Simulation summary

| crystal | symmetry | system | functional | remark | result |
|---|---|---|---|---|---|
| monoclinic Sc$_{3}$Ru$_{2}$Co | No. 12 | ruthenium-site iron, sublattice concentration 1/8 | HSE06 hybrid DFT | doubtful: the cells may be in different spin or electronic states, so their differences needn't come from the stated change | density of states N(E) averaged over approximately E$_{F}$ ± 0.4 eV 0.439 states/eV per atom; net μ$_{spin}$ per cell 4.62 μ_B |
| scheelite-type SrMoO$_{4}$ | - | molybdenum-site chromium, sublattice concentration 1/4 | HSE06 hybrid DFT | - | calculated largest E$_{g}$ near the Fermi energy 4.484 eV; calculated E$_{LUMO}$ − E$_{HOMO}$ 4.484 eV |